Crystal	Space group	System	Functional	Single-grain lattice thermal conductivity κl (a axis, 100 nm grain) [W m⁻¹ K⁻¹]	κL along b in a single 100 nm grain [W m⁻¹ K⁻¹]	Intragranular κ_lat along the c axis (grain size 100 nm) [W m⁻¹ K⁻¹]
Ba4YbRu3O12	No. 8	at 300 kelvin	r2SCAN meta-GGA	1.8	1.7	1.7
Ba3ZnSb2O9	No. 164	at 300 kelvin	r2SCAN meta-GGA	3.0	3.0	2.5
Hf2ZrNi4Sb4	No. 121	at 600 kelvin	r2SCAN meta-GGA	2.9	2.9	2.6
In2SnSe	No. 122	at 600 kelvin	r2SCAN+rVV10	1.2	1.2	1.1
ZnMnWO6	P42nm	at 600 K	r2SCAN+U	3.2	3.2	2.5
SrMg2S3	No. 164	at 600 kelvin	r2SCAN meta-GGA	1.8	1.8	1.3
MoO3	P63/m	at 600 K	r2SCAN meta-GGA	0.81	0.81	4.0
Y2Cl3 (diyttrium trichloride)	No. 12	at 600 kelvin	r2SCAN+rVV10	0.93	2.5	1.1
RuAsTe	P21/c	at 600 K	r2SCAN meta-GGA	5.9	6.4	6.5
NiCO3 (nickelous carbonate)	No. 167	at 600 kelvin	r2SCAN+U	5.8	5.8	5.3
RbPrS2	R-3m	at 300 K	r2SCAN+rVV10	3.3	3.3	1.6
LaHfSbO6	P-31c	at 300 K	r2SCAN meta-GGA	4.3	4.3	3.3
Ag6GeO4(SeO4)	No. 141	at 300 kelvin	r2SCAN meta-GGA	0.96	0.96	0.90
Ca2MnSbO6	P21/m	at 300 K	r2SCAN+U	3.2	4.3	3.1
Sr2Zn2O2TeSe	No. 156	at 300 kelvin	r2SCAN meta-GGA	3.7	3.7	1.4
ZnGa2TeSe3	No. 1	at 300 kelvin	r2SCAN+rVV10	3.6	3.6	4.3
Cd2Sn2AsP3	No. 5	at 300 kelvin	r2SCAN+rVV10	4.1	4.0	4.3
In2Te2Se	No. 9	at 600 kelvin	r2SCAN+rVV10	0.74	0.53	0.75
Mg14CoVO16	No. 47	at 600 kelvin	r2SCAN+U	9.5	8.3	8.7
Li4RhSbO6	No. 5	at 300 kelvin	r2SCAN meta-GGA	3.1	2.8	2.2
Sn2P2S6 (tin hexathiohypodiphosphate)	No. 14	at 300 kelvin	r2SCAN meta-GGA	0.59	0.34	0.47
MgHgSi2As4	I-4	at 600 K	r2SCAN meta-GGA	1.2	1.2	0.95
BaY2F8 (BYF)	No. 12	at 300 kelvin	r2SCAN meta-GGA	2.5	2.0	2.8
LaY3Se6	No. 11	at 600 kelvin	r2SCAN+rVV10	0.91	1.6	1.1
Cu6TaNbS8	No. 115	at 300 kelvin	r2SCAN meta-GGA	2.3	2.3	2.5
CoPdTeO6	No. 163	at 600 kelvin	r2SCAN+U	5.5	5.5	3.1
ordered Ga0.75Al0.25Se	No. 186	at 300 kelvin	r2SCAN+rVV10	12	12	0.38
SrGeS2	No. 6	at 300 kelvin	r2SCAN meta-GGA	1.8	2.4	1.8
YPaS4	No. 12	at 300 kelvin	r2SCAN+rVV10	2.2	7.4	5.1
Sr2Mn2O4Se	Pnma	at 600 K	r2SCAN meta-GGA	1.9	1.5	1.1
PrCrTeO6	No. 163	at 600 kelvin	r2SCAN+U	3.6	3.6	2.8
Ba6SnNb4O18	R-3m	at 600 K	r2SCAN meta-GGA	1.8	1.8	1.2